When La4MgGa2 in R-3m is calculated with r2SCAN meta-GGA, the interband ε2 (3 eV) is 12 and the interband ε2 (5 eV) is 5.5.
We ran r2SCAN meta-GGA on LaCoAl4 in Cmcm and found that its interband ε2 (0.5 eV) is 50, its interband ε2 (0.75 eV) is 48, its interband ε2 (1 eV) is 40, its interband ε2 (1.25 eV) is 29, its interband ε2 (1.5 eV) is 24 and its interband ε2 (2 eV) is 22.
When Au4Ge2Bi3 in P-1 is calculated with r2SCAN meta-GGA, the interband ε2 (0.5 eV) is 110, the interband ε2 (0.75 eV) is 78, the interband ε2 (1 eV) is 62, the interband ε2 (1.25 eV) is 50, the interband ε2 (1.5 eV) is 42 and the interband ε2 (2 eV) is 28.
We ran r2SCAN meta-GGA on Sr2Pt3AuAs4 in P-4m2, #115 and found that its interband ε2 (0.5 eV) is 44, its interband ε2 (0.75 eV) is 30, its interband ε2 (1 eV) is 34, its interband ε2 (1.25 eV) is 31, its interband ε2 (1.5 eV) is 21 and its interband ε2 (2 eV) is 9.5.
We ran r2SCAN meta-GGA on Sc2RuSn2 in C2/m, #12 and found that its interband ε2 (3 eV) is 13 and its interband ε2 (5 eV) is 8.6.
We ran r2SCAN meta-GGA on TiTaNb3 in C2/m, #12 and found that its interband ε2 (3 eV) is 17 and its interband ε2 (5 eV) is 18.
When Sr3YSe4 in Cmmm, #65 is calculated with r2SCAN+rVV10, the interband ε2 (3 eV) is 0.22 and the interband ε2 (5 eV) is 5.1.
When BaSrAs2 in Cm is calculated with r2SCAN+rVV10, the interband ε2 (0.5 eV) is 0.74, the interband ε2 (0.75 eV) is 1.2, the interband ε2 (1 eV) is 1.7, the interband ε2 (1.25 eV) is 4.6, the interband ε2 (1.5 eV) is 5.5 and the interband ε2 (2 eV) is 5.5.
We ran r2SCAN meta-GGA on Mn2CoZn in P4mm, #99 and found that its interband ε2 (3 eV) is 22 and its interband ε2 (5 eV) is 7.9.
We ran r2SCAN meta-GGA on NbIrB3 in Cmcm and found that its interband ε2 (0.5 eV) is 61, its interband ε2 (0.75 eV) is 41, its interband ε2 (1 eV) is 33, its interband ε2 (1.25 eV) is 33, its interband ε2 (1.5 eV) is 30 and its interband ε2 (2 eV) is 21.
When YCo4Si in P-6m2, #187 is calculated with r2SCAN meta-GGA, the interband ε2 (0.5 eV) is 68, the interband ε2 (0.75 eV) is 49, the interband ε2 (1 eV) is 40, the interband ε2 (1.25 eV) is 40, the interband ε2 (1.5 eV) is 28 and the interband ε2 (2 eV) is 22.
When Y2Zn6Al in C2/m, #12 is calculated with r2SCAN meta-GGA, the interband ε2 (0.5 eV) is 66, the interband ε2 (0.75 eV) is 61, the interband ε2 (1 eV) is 45, the interband ε2 (1.25 eV) is 32, the interband ε2 (1.5 eV) is 23 and the interband ε2 (2 eV) is 19.
We ran r2SCAN+rVV10 on HfTeS in C2/m, #12 and found that its interband ε2 (3 eV) is 5.7 and its interband ε2 (5 eV) is 9.3.
We ran r2SCAN meta-GGA on Y3PdAu2In3 in P-62m, #189 and found that its interband ε2 (3 eV) is 17 and its interband ε2 (5 eV) is 6.4.
We ran r2SCAN meta-GGA on Sr5Ga4 in C2/m, #12 and found that its interband ε2 (0.5 eV) is 42, its interband ε2 (0.75 eV) is 24, its interband ε2 (1 eV) is 22, its interband ε2 (1.25 eV) is 17, its interband ε2 (1.5 eV) is 19 and its interband ε2 (2 eV) is 14.
When Ni2Au2In in Imma is calculated with r2SCAN meta-GGA, the interband ε2 (0.5 eV) is 58, the interband ε2 (0.75 eV) is 37, the interband ε2 (1 eV) is 36, the interband ε2 (1.25 eV) is 25, the interband ε2 (1.5 eV) is 20 and the interband ε2 (2 eV) is 16.